DFT results

When La2TeO6 in #14 is calculated with r²SCAN + SOC, the hole-band spin splitting is 0.00 meV, the spin-splitting parameter α of the valence band is 0.00 eV Å, the CB spin splitting is 0.00 meV and the k-linear conduction-band spin-splitting coefficient is 0.00 eV Å.